Simulation summary

BaBr5PSr3 (Imm2, no. 44); DFT-r2SCAN (remark: doubtful: the cell and its end members may not have kept one structure); energy of mixing from Sr4PBr5 and Ba4PBr5 in the C2/m structure: -1.591 meV/atom